DFT results

When a Hg2MgSe3(100) slab (Imm2) (10.8-Å-thick slab) is calculated with r²SCAN, the surface energy is 0.30 J/m².
We ran PBEsol on the (100) surface of La5Se4S (I4/mmm) (4.2 Å film) and found that its density of states within about 0.2 eV of the Fermi level is 1.489 states/eV per atom.
We ran PBEsol on a selenium atom occupying an oxygen lattice site in RbPO2H2 (Pnma) (substituted fraction x = 1/16) and found that its computed widest gap near the Fermi level is 4.147 eV and its computed gap between filled and empty levels is 4.147 eV.
When neutral interstitial iridium in Ga2IrBa (P6_3/mmc) (32-site supercell) is calculated with MS1, the density of states within about 0.4 eV of the Fermi level is 0.537 states/eV per atom.
When a neutral interstitial lithium atom in cubic TiSrO3 (Pm-3m) (40-site supercell) is calculated with r²SCAN (remark: doubtful: the cell's symmetry or starting geometry may have kept it from a lower structure), the largest shift of a host atom is 0.329 Å.
We ran PET-OMat-S (machine-learned potential) on Y2CoNi3Si2Ge2 (I212121) and found that its shear modulus (Hill average) is 55.24 GPa, its Young's modulus (Hill average) is 145.0 GPa, its highest zone-centre vibration of the computed cell is 364.2 cm⁻¹, its energy of mixing from Y2CoNi3Ge4 and Y2CoNi3Si4 in the P-4m2 structure is 7.178 meV/atom, its Poisson's ratio (Hill average) is 0.313 and its longitudinal speed of sound in a polycrystal is 5.527 km/s.
We ran HSE06 on ordered CaS0.8Se0.2 (C2/m) and found that its lattice constant a is 13.49 Å, its lattice constant b is 4.065 Å, its lattice constant c is 9.963 Å, its density is 2.848 g/cm³, its mean distance to the nearest neighbour is 2.848 Å and its β of the conventional cell is 119.5 °.
When ZnIr4Fe (P4/mmm) is calculated with PBEsol (remark: not the ground state), the lattice constant a is 2.695 Å, the lattice constant c is 11.12 Å, the density is 18.31 g/cm³, the mean distance to the nearest neighbour is 2.641 Å and the shortest distance between two atoms is 2.600 Å.
When a TlPbCsCl6(11-20) slab (P312) (3.6-Å-thick slab) is calculated with r²SCAN, the ionization energy is 7.08 eV.
When Sc5Pd4Si6 (Immm) is calculated with r²SCAN, the density of states within about 0.4 eV of the Fermi level is 0.294 states/eV per atom.
We ran optB88-vdW on a manganese atom occupying a molybdenum lattice site in beta-MoB2 (R-3m) (substituted fraction x = 1/8) and found that its density of states within about 0.4 eV of the Fermi level is 0.322 states/eV per atom.
We ran PBEsol on a WO2(110) slab (Fm-3m) (5.2-Å-thick slab) and found that its work function is 4.13 eV. In the lab, WO2 (P21/c) shows a work function of 4.95 eV.
When a ScFrSe2(11-20) slab (P6_3/mmc) (10.0-Å-thick slab) is calculated with r²SCAN+D3(BJ)+SOC (remark: doubtful: it includes the strain energy of another functional's geometry), the surface energy is 0.51 J/m².
When a neutral missing silicon atom (site 2 of 2) in TiW2Si2C5 (P3m1) (40-site supercell) is calculated with HSE06 (remark: doubtful: the average over energy may be far from the value at the Fermi level itself, and can even change the other way), the density of states within about 0.4 eV of the Fermi level is 0.219 states/eV per atom.
When a neutral interstitial oxygen atom in SnPt2Sc (P6_3/mmc) (32-atom supercell, elemental reference states) is calculated with optB86b-vdW (remark: doubtful: it includes the strain energy of another functional's geometry), the formation energy is -1.94 eV.
When AgRuF6 (R-3) is calculated with SCAN, the computed widest gap near the Fermi level is 0.785 eV and the computed gap between filled and empty levels is 0.785 eV.
When La3TiSb5 (P63/mcm) is calculated with HSE06, the density of states within about 0.4 eV of the Fermi level is 0.243 states/eV per atom.
When Au substituting for Ag in HfPd6Ag (P4/mmm) (1 in 4) is calculated with PET-MAD-S 1.6 (machine-learned potential), the substitution energy is -0.05 eV.
When a gold atom occupying a rhodium lattice site in Al3RhHf2 (R-3m) (substituted fraction x = 1/4) is calculated with PBEsol+DMFT, the largest lasting moment of a d shell in the paramagnet is 0.066 μB and the largest instantaneous moment of a d shell is 1.180 μB.
When a (111)-oriented film of VK2Br6 (about 12 Å thick, orientation given in the ordered crystal's axes, with rubidium in place of the outermost potassium) is calculated with r²SCAN, the spin polarisation near the Fermi level is 99.94 % and the largest spin moment on one atom is 1.166 μB.
We ran PBEsol on a neutral tantalum antisite on the iridium site in IrTa (P4/mmm) (32-site supercell) and found that its density of states within about 0.4 eV of the Fermi level is 0.689 states/eV per atom.
We ran r²SCAN+rVV10 on an InMoO4(010) slab (Cmmm) (13.6-Å-thick slab) and found that its magnetic moment is 0.17 μB per atom.
We ran PBEsol on Ag4Zn2Al (Cmmm) and found that its lattice constant a is 6.786 Å, its lattice constant b is 8.388 Å and its lattice constant c is 4.066 Å.
When a Zn6AgPd2(10-10) slab (P-62m) (6.4-Å-thick slab) is calculated with r²SCAN+SOC (remark: doubtful: it includes the strain energy of another functional's geometry), the surface energy is 1.23 J/m².
We ran HSE06 on a neutral interstitial oxygen atom in Na3Fr2Br5 (C2/m) (30-site supercell) and found that its computed gap between filled and empty levels is 2.690 eV, its net spin moment of the cell is 2 μB and its largest spin moment on one atom is 1.542 μB.
When Mg6YLa (P4/mmm) is calculated with r²SCAN+D3(BJ), the formation energy is -0.12 eV per atom.
When a neutral missing iodine atom in a sheet of PbBaI (24-site supercell) is calculated with HSEsol, the largest spin moment on one atom is 0.068 μB.
We ran DD-r²SCANH on ZrSiO4 (I41/amd) and found that its computed widest gap near the Fermi level is 7.707 eV and its computed gap between filled and empty levels is 7.707 eV. Measurements on it find a band gap of 6.5 eV (body-centred tetragonal, approximate experimental value).
We ran PBEsol on a neutral missing zinc atom (next to 1 S and 3 Se) in Zn2Cd5S6Se (R3m) (42-atom supercell, elemental reference states) (remark: doubtful) and found that its formation energy is 3.64 eV.
We ran r²SCAN on Hf3Ru3Ge2Si (P-62m) and found that its lattice constant a is 6.721 Å, its lattice constant c is 3.656 Å, its density is 11.75 g/cm³, its mean distance to the nearest neighbour is 2.577 Å and its mean distance from Hf to its 11 nearest neighbours is 2.881 Å.
We ran HSE06 on ordered Ta0.25Nb1.75N3 (Pm) (remark: doubtful: it includes the strain energy of another functional's geometry) and found that its energy of mixing from Ta2N3 and Nb2N3 in the Pnma structure is 1.483 meV/atom.
When MoWNbSe6 (Cm) is calculated with rev-vdW-DF2, the density of states within about 0.2 eV of the Fermi level is 0.421 states/eV per atom.